formula  symmetry  method  elastic shear modulus [GPa]  E [GPa]
TiAu3  I4/mmm  DFT-PBEsol  46  126
Li3AgPb2Te4  P3m1  r2SCAN+rVV10  19  50
Cs2Ag3  Immm  DFT-PBEsol  12  31
Cu2ScGaO4  P-3m1  r2SCAN+U  51  139